| Formula | Space group | Method | Inverse screening length [Å⁻¹] |
|---|---|---|---|
| Na7Al3O8 | P-1 | a fit to the RPA's screening (on r2SCAN's bands) | 1.29 |